HSE06+D3(BJ) gives TiPt2Se6 [P-3m1] (at 2 GPa) an average DOS within approximately ±0.2 eV of the Fermi level of 0.151 states/eV per atom. GGA-PBEsol gives InAlO3 [R3m] a Hill shear modulus of 88.57 GPa, a VRH Young's modulus of 231.1 GPa, a stiffness matrix element C11 of 302.9 GPa, a stiffness matrix element C12 of 156.4 GPa and a stiffness matrix element C13 of 132.1 GPa.